Computed values

[r2SCAN] MoTiN2 (P3m1) (remark: doubtful: it includes the strain energy of another functional's geometry): configurational energy relative to the ordered P-6m2 structure containing 12% unlike pairs = -1.446 meV per atom